Computed values

NiSi2 [Fm-3m, cubic], random distribution of F on the Si sublattice, c = 2.9/100 per lattice site, or 4% relative to Si sites only; GGA-PBEsol (remark: many defects may have changed form on relaxing; not fully relaxed); N(EF): 0.28 states/(eV atom)
gallium zinc oxide (amorphous, 1 Ga per 5 Zn), O atom (bonded to 4 Zn at 1.80 to 2.25 Å), pristine, quenched model 3; LAK on r2SCAN geometries (remark: such values missed their lab check; a learned potential made the glass; the sign means little, as η is near 1); ¹⁷O quadrupolar coupling constant C_Q: 2.45 MHz
gas-phase ion-pair formation e⁻ + TaCl4(OMe) → TaCl3(OMe)⁺ + Cl⁻ + e⁻; CCSD(T)//ωB97X-D3(BJ) (remark: not checked against measurements); thermochemical threshold at 0 K: 6.78 eV
amorphous In-Ga oxide (In:Ga = 2:1), O atom (bonded to 3 In and 1 Ga; 3.01 Å from the defect) at an O vacancy (charge +2; the missing O was bonded to 4 In; nearest metals In at 2.2 Å, In at 2.4 Å, In at 2.6 Å, In at 2.7 Å and In at 3.5 Å); r²SCAN (remark: not checked against measurements; a learned potential made the glass; without the cell's charged background, about 0.2 eV higher per unit of positive charge; with the core hole its sign may differ); initial-state O 1s binding energy relative to the average for oxygen in the defect-free film: 0.11 eV; initial-state O 1s core-level binding energy shift relative to the same atom in the defect-free structure: 0.14 eV
gallium vacancy in the vicinity of the interface between a pseudomorphic Al0.5Ga0.5N layer and GaN(0001), 3.6 Å into the GaN from interface 1 (Ga-face (0001) GaN against Al0.5Ga0.5N), site bonded to 4 N; TASK (remark: one site in one model; the defect moves or rebonds away from this site; a broken-symmetry spin state; the same calculation in HSE06 missed its lab check); effective correlation energy U_eff at charge state +2: -0.76 eV; effective correlation energy U_eff at charge state +1: 0.38 eV
indium zinc oxide (amorphous, 2 In per 1 Zn), O atom (bonded to 2 In and 1 Zn at 1.93 to 2.12 Å) (the higher in coupling of 2 such), pristine, quenched model 8; LAK on r2SCAN geometries (remark: such values missed their lab check; a learned potential made the glass); ¹⁷O quadrupolar coupling constant C_Q: 4.49 MHz
(111) face of bare iridium, ordered monolayer of the alkyne C20H38 (R-C≡CH → RCC* + ½ H2, R = octadecyl), areal density 4.49 nm⁻², 2-molecule supercell; BEEF-vdW on rev-vdW-DF2 geometries (remark: not checked against measurements; a thicker slab probably binds a little more strongly); per-molecule reaction energy ΔEr (from the uncoated surface and gaseous reactant, ΔEr < 0 favorable): -2.30 eV
Ni2Si [Pnma, orthorhombic], vanadium-on-silicon substitution, rich limits from the elemental reference phases or the onset of spontaneous vacancy formation, neglecting secondary compound phases; r²SCAN (remark: not checked against measurements); defect formation energy of dissolved V, Ni-rich chemical potentials, bulk V reference: -0.11 eV; defect formation energy of dissolved V, Si-rich chemical potentials, bulk V reference: 1.48 eV
In-Ga-Zn oxide (amorphous, 2:1:3 metal atomic ratio), H atom (of a hydroxyl; nearest O at 0.977 and 1.97 Å; its O has Zn at 2.01 Å (which has 4 O), In at 2.24 Å (4 O)) at interstitial H (charge -1; as a hydroxyl; nearest metals Zn at 2.5 Å, In at 2.7 Å, Zn at 2.7 Å, Zn at 2.8 Å and In at 3.1 Å); HSE06 on r2SCAN geometries (remark: such values missed their lab check, which had only other elements; a learned potential made the glass; metals trap two of the electrons, and in HSE06 such forms are almost never as stable as charge +1; includes a lasting rearrangement of the glass); ²H quadrupole coupling constant C_Q: 0.262 MHz; ηQ: 0.02
wet-etch step in which aqueous OH⁻ breaks the Si-N bond of the SiCN cluster model SiF3-N(CH3)2, 3 extra explicit H2O, [etchant] = 1 M, associative pathway; DLPNO-CCSD(T)/CBS//B3LYP-D4 plus ωB97M-V/SMD solvation (remark: this method missed its lab check); ΔGRC relative to isolated reactants (T = 25 °C): 37.3 kJ/mol; G_rel of the Si–O bond-forming, H-transfer transition state TS1 (25 °C, zero at separated reactants): 49.3 kJ/mol; ΔG of the first intermediate (adduct) vs. separated reactants at 25 °C: -50.6 kJ/mol; relative free energy of the second transition structure (H transfer) at 25 °C, with the sum of the isolated reactants set to zero: -34.5 kJ/mol; Gibbs energy ΔG of the 2nd intermediate (addition complex) relative to the infinitely separated reactants at 25 °C: -53.5 kJ/mol; Gibbs free energy change at 25 °C from the separated reactants to the third transition state (2 H transfers): -46.7 kJ/mol
SiH2I on the CO-modified Mo3Si(110) slab (silicon termination, initial CO surface density 3.0 per nm²), surface cell area 1.35 nm²; optB88-vdW//rev-vdW-DF2 (remark: the same calculation in rev-vdW-DF2 missed its lab check on clean surfaces; an adsorbed state may be short-lived); E_form (ref. SiH4(g), HI(g), H2(g)): -2.01 eV
In-Ga-Zn oxide (amorphous, 2:3:1 metal atomic ratio), 11 O atoms (those within 4 Å of the defect) at an O vacancy holding one H (charge -1; as H on metal; the missing O was bonded to 3 In and 1 Ga; nearest metals Ga at 2.0 Å, In at 2.3 Å, In at 2.3 Å, In at 2.4 Å and Ga at 2.8 Å); r²SCAN (remark: not checked against measurements; a learned potential made the glass; it may ionize in a larger cell; metals trap two of the electrons, and in HSE06 such forms are almost never as stable as charge +1; includes a lasting rearrangement of the glass; without the cell's charged background, about 0.2 eV higher per unit of positive charge); average O 1s XPS binding-energy shift (initial-state approximation, referenced to the same atoms without the defect): -0.18 eV
wurtzite ZnO, Ni_Zn, charge 0, spin 1, about Cs symmetry, nucleus: O with 4 Zn at 1.97 to 1.98 Å, 4.95 Å from the atom with the most spin; DD-PBE0 on HSE06 geometries; isotropic hyperfine parameter a for ¹⁷O: -0.74 MHz; anisotropic ¹⁷O hyperfine coupling constant b (A∥ = a + 2b): -0.21 MHz; ¹⁷O NQCC: -0.10 MHz; Voronoi spin population of the atom: 0.002 electrons
P-4m2 phase of Si3Ge with vanadium substituted for 6.25% of its germanium atoms (7.5×10²⁰ dopants per cm³), ordered alloy, neutral dopants in a periodic supercell, undoped r2SCAN lattice parameters, without SOC; r²SCAN (remark: not checked against measurements; the conduction band edge is ill-defined); dopant-induced shift of the lowest split conduction-band-edge level in the minority spin channel: -0.186 eV; spectral weight of the lowest minority-spin CBM-derived level: 38 %; energy shift on doping of the second-lowest component of the split conduction band minimum in the minority-spin channel: 0.264 eV; minority-spin spectral weight of the second-lowest level of the split conduction band edge: 50 %
all-amorphous HfO2-on-SiO2 stack, interstitial O (charge +2; 1.8 Å into the amorphous HfO2 from the interface; nearest its centre are O at 0.0 Å, Hf at 2.1 Å and Hf at 2.2 Å) in a stack; PBEsol on HSE06 geometries (remark: atoms' shifts narrowly missed their lab check; one small model of the interface; includes a wider rearrangement of the stack; atoms move off their sites); initial-state shift in the 4f binding energy of one hafnium atom caused by the defect centered 2.1 Å away: 0.69 eV; initial-state shift in the 4f binding energy of one hafnium atom caused by the defect centered 2.2 Å away: 0.55 eV; initial-state shift in the 4f binding energy of one hafnium atom caused by the defect centered 2.3 Å away: 0.56 eV; initial-state shift in the 4f binding energy of one hafnium atom caused by the defect centered 2.4 Å away: 0.58 eV; initial-state shift in the 1s binding energy of one oxygen atom caused by the defect centered 2.5 Å away: 0.67 eV; initial-state shift in the 1s binding energy of one oxygen atom caused by the defect centered 2.7 Å away: 0.51 eV
TiO2(101) (anatase, clean surface), O atom (bonded to H and C, and to Ti of the surface; donating an H bond to O) of intact adsorbed acetylacetone (enol), surface coverage 0.86 nm⁻²; r2SCAN+rVV10; bond distance R(O–H): 1.01 Å; bond distance R(O–C): 1.32 Å; O–Ti(surf) bond length: 2.64 Å; H···acceptor distance of the hydrogen bond donated to O: 1.60 Å; z − z(top heavy atom of the adsorbate-free surface): 1.5 Å